Simulation summary

Crystal  Theory  Remark  Result
In-Ga-Sn-O in the amorphous phase, cation composition In:Ga:Sn = 1:1:1  hybrid DFT (HSE06)  a learned potential made the glass; not checked against measurements  share of the lowest empty state on In 18 %; share of the lowest empty state on Ga 10 %; share of the lowest empty state on Sn 18 %; share of the lowest empty state on O 54 %
In-Al-Zn-O in the amorphous phase, cation composition In:Al:Zn = 3:1:2  hybrid DFT (HSE06)  a learned potential made the glass; not checked against measurements  share of the lowest empty state on In 32 %; share of the lowest empty state on Al 3 %; share of the lowest empty state on Zn 14 %; share of the lowest empty state on O 51 %
In-Ga-Zn-O in the amorphous phase, cation composition In:Ga:Zn = 2:1:2  hybrid DFT (HSE06)  a learned potential made the glass  share of the lowest empty state on In 26 %; share of the lowest empty state on Ga 7 %; share of the lowest empty state on Zn 17 %; share of the lowest empty state on O 50 %
amorphous In-Hf oxide (In:Hf = 5:1)  hybrid DFT (HSE06)  a learned potential made the glass; not checked against measurements  share of the lowest empty state on In 42 %; share of the lowest empty state on Hf 2 %; share of the lowest empty state on O 55 %
amorphous InGaZnO4 of low density (5.24 g/cm³)  hybrid DFT (HSE06)  a learned potential made the glass  share of the lowest empty state on In 23 %; share of the lowest empty state on Ga 11 %; share of the lowest empty state on Zn 14 %; share of the lowest empty state on O 52 %